DFT results

| crystal | symmetry | system | functional | result |
|---|---|---|---|---|
| RuNbO4 | Cmmm | - | r²SCAN | density 6.35 g/cm³; cohesive energy 6.05 eV/atom; states at Fermi level 0.263 per eV per atom |
| Ti3Ta2Al12Si3 | I-4m2 | NM calculation | GGA-PBE | density 4.94 g/cm³; cohesive energy 4.70 eV/atom; states at Fermi level 0.28 per eV per atom |
| Lu2TiO5 | P21/m | - | GGA-PBE | density 7.58 g/cm³; energy above competing phases 9 meV/atom; cohesive energy 7.03 eV/atom |
| SrCd3 | P63/mmc | - | r²SCAN | density 6.42 g/cm³; cohesive energy 1.52 eV/atom; states at Fermi level 0.47 per eV per atom |